Simulation summary

| formula | symmetry | method | remark | mean electron mass [electron masses] |
|---|---|---|---|---|
| Sr2PtO4 | Cmmm | SG4 | - | 1.84 |
| RbInF2Cl2 | P4/mmm | DFT (r2SCAN) | - | 0.41 |
| MgHgSeTe | Cm, no. 8 | hybrid DFT (HSE06) | - | 0.09 |
| Sr$_{2}$Y$_{2}$LiAgSe$_{6}$ | Amm2, no. 38 | r2SCAN+SOC | - | 0.60 |
| Y$_{2}$Ag$_{2}$SeS$_{3}$ | Cm, no. 8 | DFT (r2SCAN) | doubtful | 0.87 |
| LaY$_{2}$LuO$_{6}$ | P3m1, no. 156 | DFT (r2SCAN) | doubtful | 1.74 |
| Ag$_{3}$AlIn$_{2}$Te$_{6}$ | C2, no. 5 | DFT (r2SCAN) | - | 0.08 |
| NaCd2InS4 | I-42m | DFT (PBEsol) | - | 0.18 |
| Sr$_{2}$SF$_{2}$ | I4/mmm, no. 139 | DFT (PBEsol) | - | 0.72 |
| calcium gold nitride (Ca2AuN) | R3m | DFT-LDA | - | 0.11 |
| Ga$_{5}$AlAs$_{2}$Sb$_{4}$ | P3m1, no. 156 | hybrid DFT (HSE06) | doubtful: the gap is so narrow that the bands may be inverted | 0.04 |
| HgZn$_{2}$SSe$_{2}$ | Cm, no. 8 | DFT (PBEsol) | - | 0.06 |
| AgGaSTe | Cc, no. 9 | DFT (PBEsol) | - | 0.08 |
| PtN$_{2}$O$_{2}$ | R$\bar{3}$m, no. 166 | BEEF-vdW | - | 3.18 |
| ordered ZnS$_{0.25}$Se$_{0.25}$Te$_{0.5}$ | No. 156 | DFT-LDA | - | 0.11 |
| LiSb$_{3}$O$_{4}$I$_{2}$ | Amm2, no. 38 | DFT (PBEsol) | - | 0.33 |
| AlB5Sb5As | Pm | DFT (PBEsol) | - | 0.34 |
| SnHgSe$_{2}$ | P6$_{3}$mc, no. 186 | DFT (r2SCAN) | doubtful | 0.52 |
| TiSnS$_{4}$ | P3m1, no. 156 | rVV10 | - | 0.89 |
| NaInS$_{2}$ | P$\bar{3}$m1, no. 164 | DFT (r2SCAN) | - | 0.53 |
| Li$_{8}$SF$_{6}$ | R$\bar{3}$, no. 148 | DFT (PBEsol) | - | 0.67 |
| Rb$_{2}$NaLiZn$_{2}$Se$_{4}$ | C222, no. 21 | vdW-DF2 | - | 0.17 |
| Ag$_{2}$RbPS$_{4}$ | I$\bar{4}$2m, no. 121 | hybrid DFT (HSE06) | - | 0.26 |
| CaSn2Se3 | Immm | hybrid DFT (HSE06) | - | 0.18 |